First-principles data

O interstitial near the amorphous HfO2/amorphous InGa3Zn2O8 interface, in a-HfO2 0.1 Å from interface 2, nearest neighbours 1 Hf + 2 O when q = +2, 2 Hf + 1 In when q = -2; DFT-r2SCAN (remark: one site in one model; the glass itself may hold the carrier; not converged with the cell's size; the same calculation in HSE06 missed its lab check); transition level above valence band of amorphous InGa3Zn2O8 (0/-2): 0.92 eV
N_O point defect close to the interface of amorphous Al2O3 on amorphous InGa3Zn2O8, 6.3 Å deep in a-InGa3Zn2O8, measured from interface 1; HISS (remark: one site in one model; the glass itself may hold the carrier; includes a wider rearrangement of the stack; an unsure charge correction; the same calculation in HSE06 missed its lab check); transition level above valence band of amorphous InGa3Zn2O8 (+4/-1): 3.36 eV